Simulation summary

vacancy-compensated Mg-doped ZrO2 (monoclinic, P21/c) with 6.25% Mg on cation sites and 3.12% vacancies on O sites, clamped to the polar phase's (001) plane at +2% biaxial strain, in its own lowest orientation, one quasi-random Zr30Mg2O62 cell / r2SCAN+rVV10 (remark: not checked against measurements) / short lattice constant of the pseudocubic cell 5.141 Å / bpc (apc ≤ bpc ≤ cpc) 5.168 Å / pseudocubic long-axis length 5.344 Å
O on B's site beside Cl on N's site in free-standing monolayer h-BN / rev-vdW-DF2 / thermodynamically stable charge state with the Fermi level at mid-gap 0.00 e
Si substituting for one Rh atom 0.7 Å beneath the stepped Rh(211) surface / rev-vdW-DF2 / height h of Si above the top atoms of the bare surface -0.84 Å / off-centre displacement of the silicon atom 0.13 Å / distance between Si and the closest Rh atom 2.53 Å / q_Bader(Si) 0.67 e / max. host atom displacement 0.17 Å
a-InGaZnO4 (cooling rate 270 K/ps), H atom (neighbours Zn at 1.66 Å (which has 3 O), Zn at 1.66 Å (3 O); nearest O at 2.66 and 2.76 Å) at an O vacancy holding one H (charge -1; as H on metal; the missing O was bonded to 1 In and 3 Zn; nearest metals In at 1.6 Å, In at 1.8 Å, Zn at 2.0 Å, Zn at 3.6 Å and In at 3.9 Å) / LAK on r2SCAN geometries (remark: such values missed their lab check, which had only other elements; a learned potential made the glass; metals trap two of the electrons, and in HSE06 such forms are almost never as stable as charge +1; includes a lasting rearrangement of the glass) / ²H quadrupole coupling C_Q (eQV_zz/h) 0.067 MHz / EFG asymmetry parameter η 0.47
shorted MIM capacitor with a wurtzite Al0.67Sc0.33N(0001) dielectric and Mo(110) electrodes, 8 cation planes thick, ordered alloy with zigzag chains of the rarer cation, bcc Mo strained to fit the film, abrupt single-domain model, with 2/3 N added for each outermost cation at its top interface, polarized toward the top interface / RPBE on r2SCAN+rVV10 geometries (remark: not checked against measurements; includes any change in the interface's reconstruction) / ΔE vs. the stoichiometric interface (ref. N2, 0 K, uncorrected) -1.34 eV per N added
polar Pca2₁ HfO2 with cation-site fractions of 3.12% Sc and 3.12% Ta, stress-free, one quasi-random Hf30ScTaO64 cell, uniform polarization reversal with the polar and spacer layers swapping roles / DFT (LDA) (remark: not checked against measurements) / ferroelectric switching barrier 128.3 meV per formula unit / energy offset of the reversed-polarization state from the starting state, without dopant migration -0.1 meV per formula unit / spontaneous polarization Ps (half the switched charge along c) 57.0 μC/cm²
Cu (copper) (Fm-3m, #225), in uniaxial strain normal to (110), lateral lattice held / DFT-r2SCAN (remark: past the first instability in r2SCAN) / separation of the neighboring copper atoms pulled apart most under tensile loading to 15% strain 2.906 Å / separation of the neighboring copper atoms pulled apart most under tensile loading to 18% strain 2.982 Å / separation of the neighboring copper atoms pulled apart most under tensile loading to 21% strain 3.057 Å / separation of the neighboring copper atoms pulled apart most under tensile loading to 24% strain 3.133 Å / separation of the neighboring copper atoms pulled apart most under tensile loading to 27% strain 3.209 Å / separation of the neighboring copper atoms pulled apart most under tensile loading to 30% strain 3.285 Å
a-SiO2 (4.1 OH/nm²), reaction [C6H4N3]* + MoO2Cl2 → Cl* + [C6H4N3]MoO2Cl at a full inhibitor layer of benzotriazole (bound by benzotriazole + OH* → C6H4N3* + H2O; 2.1 per nm²), 1.45 nm² cell, gas at 10 Pa / transition-state theory on HSE06-D3(BJ)//r2SCAN+rVV10 (remark: not checked against measurements; an unconfirmed saddle; one patch of a glass that a learned potential made; the slab has a lower form; with estimated vibrations) / log₁₀ of the net reaction rate per surface site (s⁻¹) at 250 °C, side reactions ignored -2.3 / log₁₀ of the net reaction rate per surface site (s⁻¹) at 400 °C, side reactions ignored -1.8 / log₁₀ of the net reaction rate per surface site (s⁻¹) at 550 °C, side reactions ignored -1.5